DFT results

monoclinic ZnNi2Co3Si9 (space group C2/c) (dopants on mutually distant sites) was studied in r2SCAN, where its shortest distance between the two Zn atoms equals 4.711 Å.

Within r2SCAN, monoclinic Zn2Cu9Au3Ba6As10 (space group P2) (dopants on mutually distant sites) is found to have a shortest distance between the two Zn atoms of 6.272 Å.

triclinic Zn2Tl12Ba7S14 (space group P1) (middle one of the dopant pairs) was studied in r2SCAN+rVV10, where its shortest distance between the two Zn atoms equals 4.820 Å.

ZnIn5As5Sb (space group C2) (close pair) was studied in r2SCAN, where its shortest distance between the two Zn atoms equals 4.086 Å.